DFT results

formula  symmetry  functional  result
cubic LaPd3Rh4O12  Im-3  r²SCAN  unscreened intraband plasma energy 1.05 eV; lowest plasmon energy ħω_pl 22.86 eV; α_s (opaque sample) 65 %; visible light transmission (VLT) through a 10 nm film 41 %; avg. Im ε_inter for λ from 800 to 2500 nm 8.8
Ba2AlSn2F11  P32  r²SCAN  minimum Al–F interatomic distance 1.77 Å; minimum Sn–F interatomic distance 2.07 Å; minimum Ba–F interatomic distance 2.58 Å
cubic Cu3AsS4  P-43m  r²SCAN  bare plasma frequency ω_pl 2.13 eV; Fermi-surface rms average of v_F 3.63 ×10⁵ m/s; electrical resistivity times electron MFP 42.2 ×10⁻¹⁶ Ω m²
InNpI6  C2  r²SCAN+rVV10 shifted to the HSE06 gap  computed absorption onset relative to the band gap 0.10 eV; absorption threshold for vertical transitions at α = 10 μm⁻¹ 2.32 eV; linear absorption coefficient (direct transitions, 589 nm) 1.4 per μm; theoretical maximum power conversion efficiency of a 0.5 μm thick solar cell from direct absorption 15.5 %